First-principles data

With rev-vdW-DF2//r2SCAN+rVV10, we obtain for the reaction Rh* + 3 Hacac(g) → Rh(acac)3(g) + 1.5 H2(g) at the added Rh atom (originally bonded to 3 Rh) on Rh(111) with an adatom (1.55 nm² cell) (remark: not checked against measurements; its electronic state is in doubt; r2SCAN+rVV10's magnetism here may be an artefact) a ΔE_overall per atom removed of -0.80 eV.
Calculations on the etch reaction CdF2(s) + HNMe2(g) → CdF(NMe2)(g) + HF(g) of bulk crystalline CdF₂ (Fm-3m) with RPBE//r2SCAN+rVV10 (remark: only r2SCAN+rVV10 has a lab check's verdict) yield a ΔE_overall per atom removed of 2.14 eV.